Simulation summary

When Ni₄IrCa₂Sb₃ [#21] is calculated with r2SCAN+rVV10, the density of states within about 0.4 eV of the Fermi energy is 0.801 states/eV per atom. When ordered Ti₂Ga₀.₅Al₀.₅N [#187] is calculated with r2SCAN, the unit cell dimension a is 2.988 Å, the lattice parameter c is 13.43 Å, the ρ is 5.058 g cm⁻³, the mean nearest-neighbor separation is 2.256 Å and the shortest interatomic contact is 2.075 Å.